DFT results

| formula | case | theory | remark | thermodynamically stable charge state over the entire 4H-SiC band gap [e] |
|---|---|---|---|---|
| O vacancy with added 2 F near the interface of SiO2 on the polar faces of 4H-SiC | 2.6 Å into the amorphous SiO2 from interface 1, the Si face (0001) of 4H-SiC against SiO2 | DFT-r2SCAN | one site in one model; shallow levels aren't counted | 0.00 |